{"compound": "Sn2GeS3", "system": "2D slab", "method": "GGA-PBEsol", "enthalpy of formation [eV atom⁻¹]": -0.34}